DFT results

compound & space group & theory & result \\
\hline
KAuTe & P-6m2 & r2SCAN meta-GGA & density 6.35 g/cm³; energy above competing phases 8 meV/atom; cohesive energy 2.94 eV/atom; states at Fermi level 0.029 per eV per atom \\
orthorhombic ZrNCl$_3$ & Immm, #71 & DFT (PBE) & density 2.13 g/cm³; energy above competing phases 311 meV/atom; cohesive energy 4.45 eV/atom \\